interstitial hydrogen in amorphous indium tin oxide (In:Sn = 9:1) (charge -1, with H bonded to Sn at 1.72 Å, and 2.30 Å from the nearest O) was studied in r2SCAN (remark: a learned potential made the glass; this method's wavenumbers just missed their lab check), where its highest H vibrational frequency in the harmonic approximation equals 1884 cm-1 and its Bader atomic charge of H equals -0.36 e.
the gas-phase dissociative ionization e⁻ + AsMe2 → AsMe + CH3⁺ + 2 e⁻ was studied in ωB97M-V//ωB97X-D3(BJ) (remark: not checked against measurements), where its thermochemical threshold Eth(0 K) equals 12.30 eV.